First-principles data

According to PBEsol with the coupling to phonons, with spin-orbit coupling, Ir3Cu (Pm-3m) has a Sommerfeld coefficient with SOC of 35.89 mJ/(mol K²).
According to r²SCAN, without spin-orbit coupling, over all directions, Sc2SrSe4 (Fd-3m) has an effective mass of electrons of 0.77 m₀.
According to r2SCAN meta-GGA, AlAu2Pd8 (C2/m) has a room-temperature resistivity of 14 μΩ·cm.
According to r2SCAN meta-GGA, L21 InMnPd2 has a ρ_calc of 9.78 g/cm3, an E_compound − E_competing phases of -5 meV/atom, a cohesive energy of 4.02 eV per atom and a Fermi-level density of states of 0.41 per eV per atom.
At the r²SCAN+U level, SrNi2As2O8 (I4_1cd) shows a net magnetization of 0.0 μ_B/atom.
According to r2SCAN meta-GGA, Al5Ag12Sr2 (12-32) (R-3m) has a surface formation energy of 1.0 J/m^2.
At the phonons alone in r²SCAN, at 300 K level, Sc3GeN2 (P6_3/mmc) shows an electron mean free path λ at 300 K (r2SCAN, with any SOC correction) of 9.4 nm and a phonon contribution to the electrical resistivity at 300 K of 33.10 μΩ·cm.
According to r²SCANh, Ca2Si2As3P (C2) has an enthalpy of formation of -0.7 eV per atom.
According to r2SCAN meta-GGA, Mn2LaGe2 (I4/mmm) has a shear modulus μ of 56 GPa and a Young's modulus of 136 GPa.
According to r2SCAN meta-GGA, Ga3ScN4 (Cm) has a shear modulus μ of 80 GPa and a Young's modulus of 208 GPa.
According to rev-vdW-DF2, PdGeTe4 (P-3m1) has a calculated Eg of 0.0 eV.
According to r2SCAN meta-GGA, Al4ZrC4 (P-3m1) has a B0 of 185 GPa.